Simulation summary

Compound & Symmetry & Case & Theory & Remark & Result \\
\hline
AuP₅O₁₃ & Cc & interstitial H atom (Hᵢ) & r2SCAN+rVV10, against HSE06's band edges & - & defect's donor level, below the conduction-band bottom 2.27 eV; defect's acceptor level, above the valence-band top 0.69 eV; defect's deepest level, from the nearer band edge 0.69 eV; formation energy of interstitial H⁺ at the valence-band top 0.51 eV \\
Ag₂ZnSiO₄ & Pc & substitutional N impurity at the O site (N_O) & r2SCAN, against HSE06's band edges & - & defect's donor level, below the conduction-band bottom 1.42 eV; defect's deepest level, from the nearer band edge 0.81 eV; dopant acceptor level above the valence-band top 1.90 eV \\
Y₃CuSiSe₇ & P6₃ & substitutional As impurity at the Se site (As_Se) & r2SCAN, against HSE06's band edges & - & defect's donor level, below the conduction-band bottom 2.26 eV; defect's acceptor level, above the valence-band top 0.64 eV; defect's deepest level, from the nearer band edge 0.64 eV; defect's classical barrier to capture 1.24 eV \\
spinel cadmium gallate & Fd3̄m & interstitial H atom (Hᵢ) & a hydrogen-like model (on r2SCAN's band mass) & a hydrogen-like estimate & defect's donor level, below the conduction-band bottom 0.03 eV; defect's deepest level, from the nearer band edge 0.03 eV \\